| Formula | Space group | Theory | Result |
|---|---|---|---|
| BiCuPtSe3 | P212121 | r2SCAN | electron mass (along b) 0.27 m_e; electron mass (along a) 0.44 m_e; electron mass (along c) 0.47 m_e |
| tetragonal Sc₃Ni₂Al | P4/mmm, no. 123 | r2SCAN | permittivity at 633 nm (ε1) 0.26; permittivity at 633 nm (ε2) 13 |